Simulation summary

formula, symmetry, functional, result
O8 Te2 Tl1 Y1, C2/c, r2SCAN, average QTAIM atomic volume of Tl 24.9 Å³; average QTAIM atomic volume of Y 12.4 Å³; average QTAIM atomic volume of Te 8.8 Å³; average QTAIM atomic volume of O 13.1 Å³
Cs2BeP2Se6, C2/c, r2SCAN+rVV10, nearest-neighbour P–Se distance 2.15 Å; nearest-neighbour Be–Se distance 2.26 Å; nearest-neighbour Cs–Se distance 3.62 Å
Nb4VO12, P1, r2SCAN+U, magnetization 0.054 T
Ge1 Rh2 Y1, I4/mmm, r2SCAN, bare intraband plasma frequency ħω_p 4.78 eV; smallest principal value of unscreened ħω_p 2.32 eV; ħω of the lowest plasmon 14.36 eV; absorptance averaged over the solar spectrum in the opaque limit 45 %; daylight transmission at 10 nm thickness 22 %; hyperbolic spectral bandwidth Δ(ħω) 0.07 eV